Simulation summary

* HF₂⁻ etching of the Si–Sb bond of SiF₃–SbH₂ in water, a cluster representation of antimony-doped silicon, 3 extra explicit H2O, [etchant] = 1 M, associative pathway: ωB97M-V/SMD//B3LYP-D4 (remark: this method missed its lab check; the vibrations don't confirm a saddle) TS3 electronic energy (Si-Sb bond breaks, vs. free reactants) -65.2 kJ mol⁻¹
* the reaction cod* → cyclo[CCH2CH2CHCHCH2CH2CH]* + H* on Al/Cu-terminated θ-CuAl2(101), cod: 1,5-cyclooctadiene: rev-vdW-DF2 (remark: this method missed its lab check) barrier height from the adsorbed reactant to the transition state 1.04 eV, apparent activation energy relative to the gas-phase reactant 0.38 eV
* amorphous In-Ga-Zn oxide (In:Ga:Zn = 5:1:6), O atom (bonded to 3 In; 2.86 Å from the defect) at an O vacancy (charge +2; the missing O was bonded to 3 In and 1 Ga; nearest metals In at 2.4 Å, In at 2.5 Å, Ga at 2.6 Å, In at 2.8 Å and Zn at 3.4 Å): HSE06 on r2SCAN geometries (remark: such values missed their lab check; a learned potential made the glass) nuclear quadrupole coupling constant C_Q of ¹⁷O 5.67 MHz
* adsorbate-free Co (0001) facet, C atom (bonded to O and W; one of 3 alike) of intact adsorbed W(CO)6, coverage 1.19 × 10¹⁴ cm⁻²: r2SCAN+rVV10 (remark: at best metastable, as a reacted form is lower) bonded C–O distance 1.14 angstrom, bonded C–W distance 2.01 angstrom, perpendicular height above the outermost heavy atom of the adsorbate-free substrate 3.6 angstrom
* the gas-phase ligand exchange ReF6 + SiH(CH3)3 → ReHF5 + SiF(CH3)3: r2SCAN-D4//ωB97X-D3(BJ) (remark: not checked against measurements; part of the path wasn't followed, so the barrier may be higher; strong spin-orbit coupling is left out) enthalpy of activation at 298 K (doublet pathway, from separated reactants) 32.3 kJ mol⁻¹
* the gas-phase abstraction Rh(MeCp)(chd) + O → Rh(cyclo[CH2CHCHCHCHCH])(MeCp) + OH, chd: 1,3-cyclohexadiene: PBE0-D3(BJ)//ωB97X-D3(BJ) (remark: the same calculation in ωB97M-V missed its lab check on transition metals' reaction enthalpies) reaction enthalpy ΔHr (298 K) -87.2 kJ mol⁻¹
* anatase titania [I4₁/amd], defect pair of an Y substitutional on Ti and an Al substitutional on Ti, charge -1, spin 1/2, about Cs symmetry, nucleus: Al with 6 O at 1.85 to 2.03 Å, part of the defect, 2.03 Å from the atom with the most spin: HSE06 (remark: this charge is never the stable one; the isotropic part lacks core polarization) aluminum-27 A-tensor principal value closest to zero -11.1 MHz, intermediate-magnitude principal value of the ²⁷Al hyperfine tensor -14.1 MHz, largest-magnitude principal component of A(²⁷Al) -14.1 MHz
* the gas-phase dissociation As(NEt2)2(OH)⁻ → As(NEt2)2 + OH⁻: ωB97M-V//ωB97X-D3(BJ) (remark: not checked against measurements; the ion is at best metastable) E_diss at 0 K 1.33 eV
* palladium [Fm3̄m], I–vacancy complex, vacancies in thermal equilibrium, I2 partial pressure of 1 bar, neglecting compound formation: RPBE on rescaled r2SCAN geometries (remark: not checked against measurements; run without spin, though r2SCAN would give the crystal moments) log₁₀ ceq (dissolved I atoms per host atom, T = 100 °C) -15.7, log₁₀ ceq (dissolved I atoms per host atom, T = 400 °C) -10.6, log₁₀ ceq (dissolved I atoms per host atom, T = 800 °C) -8.1
* 10-cation-layer free-standing (0001) slab of hexagonal wurtzite ZnO (P63mc), 2×2 supercell, 2 F⁻ adsorbed on the positive surface and as many H⁺ on the negative surface per 36 Å² cell: r2SCAN+rVV10 (remark: not checked against measurements; sensitive to the arrangement of H; the k-mesh can miss a band edge) ionisation energy EI on the P+ side 6.85 eV, IP on the negative side of the polarization 4.37 eV, electron affinity of the positive polar surface 5.93 eV, E_vac − E_CBM at the negative polar face 3.44 eV, calculated energy band gap (counting any surface states) 0.92 eV
* tetragonal (P42/nmc) Hf₀.₅Zr₀.₅O₂:Ta,N with Ta at a cation-site fraction of 12.5% and N at an anion-site fraction of 6.25%, fully relaxed, single Hf₁₄Zr₁₄Ta₄O₆₀N₄ SQS: LDA (remark: not checked against measurements; the tetragonal cell is distorted, and is tetragonal only on average) average high-frequency dielectric constant ε∞ 5.72
* first transition state for cleavage of the Nb–O bond in the Nb₂O₅ cluster model NbO(OH)₂-ONbO(OH)₂ by HF₂⁻ in aqueous solution, 3 further explicit waters, etchant at 1 mol/L, a path on which the metal first binds the new group; at this point: Nb-F forms and H transfer: B3LYP-D4/C-PCM imaginary frequency (absolute value) 80 cm^-1
* Cu2Al3 [P-3m1], free-standing 1 nm thick (0001) film, 10 atomic layers, both faces Al-terminated and cut 0.95 Å above the next Cu layer: RPBE on rescaled r2SCAN geometries density of states at the Fermi level 0.526 states/(eV atom)
* atomic H on the TiN(100) surface, lowest-energy site at a coverage of 1.4 H/nm²: RPBE on rescaled rev-vdW-DF2 geometries (remark: the same calculation in rev-vdW-DF2 missed its lab check on pure metals; run without spin, though it may be magnetic) Ead of H with μ_H = ½ E(H₂) (gas-phase molecule, Ead < 0 exothermic) 0.42 eV
* monoclinic HfO2 [P21/c], Nb on Hf's site next to interstitial N, charge -1, spin 1/2, about C1 symmetry, nucleus: Hf with 7 O at 2.03 to 2.86 Å and 1 N at 2.18 Å, 3.53 Å from the atom with the most spin: HSE06 (remark: this charge is never the stable one) net unpaired spin inside the atomic Voronoi polyhedron 0.008 electrons, atomic s spin population ρs (PAW sphere) 0.001 electrons, Nd↑ − Nd↓ in the atom's PAW sphere 0.007 electrons
* In-Ga-Zn oxide (amorphous, 5:1:3 metal atomic ratio), O atom (bonded to 2 In and 2 Zn; 2.82 Å from the defect) at an O vacancy holding one H (charge -1; as H on metal; the missing O was bonded to 2 In and 2 Zn; nearest metals Zn at 1.7 Å, Zn at 2.0 Å, In at 2.3 Å, In at 2.4 Å and Ga at 3.5 Å): r²SCAN (remark: such values missed their lab check; a learned potential made the glass; it may ionize in a larger cell; metals trap two of the electrons, and in HSE06 such forms are almost never as stable as charge +1) nuclear quadrupole coupling constant C_Q of ¹⁷O 2.82 MHz, asymmetry ηQ of the quadrupole coupling tensor 0.13